Calculated properties

phonons alone in r2SCAN, at 300 K gives the sodium calcium scandium arsenide Na₁₁Ca₂Sc₂As₃ [P-3m1] (spin-orbit: if heavy) a phonon-limited resistivity at 300 K in r2SCAN, with any correction for spin-orbit coupling of 8.62 μΩ cm and a mean free path of electrons at 300 K in r2SCAN, with any correction for spin-orbit coupling of 25.3 nm.

phonons alone in r2SCAN, at 300 K predicts that ordered Zr₀.₅Ti₀.₅N [R-3m] (spin-orbit: if heavy) has a phonon-limited resistivity at 300 K in r2SCAN, with any correction for spin-orbit coupling of 19.27 μΩ cm and a mean free path of electrons at 300 K in r2SCAN, with any correction for spin-orbit coupling of 3.7 nm.

phonons alone in r2SCAN, at 300 K predicts that Zr₃GeB₄ [P-6m2] (spin-orbit: if heavy) has a phonon-limited resistivity at 300 K in r2SCAN, with any correction for spin-orbit coupling of 17.41 μΩ cm and a mean free path of electrons at 300 K in r2SCAN, with any correction for spin-orbit coupling of 12.5 nm.

phonons alone in r2SCAN, at 300 K predicts that Zr₂SiS₂ [P4/nmm] (spin-orbit: if heavy) has a phonon-limited resistivity at 300 K in r2SCAN, with any correction for spin-orbit coupling of 37.47 μΩ cm and a mean free path of electrons at 300 K in r2SCAN, with any correction for spin-orbit coupling of 6.3 nm.